Calculated properties

[DFT-r2SCAN] Ga2B3 [C2/m]: formation energy = 0.1 eV/atom